- O vacancy close to the interface of a HfO₂/SiO₂ gate stack on Si₀.₇₅Ge₀.₂₅(001) biaxially strained to match Si, 0.3 Å into the Si0.75Ge0.25 from interface 1, the upper (001) face of Si0.75Ge0.25 against SiO2, total charge 0, reaction: Si-Si + H2S → Si-SH + H-Si: HSE06 hybrid DFT (remark: one path at one site in one model; an end point may not be fully relaxed; not checked against measurements) relative energy of the initial state (zero: separated neutral site and H₂S gas molecule) -0.72 eV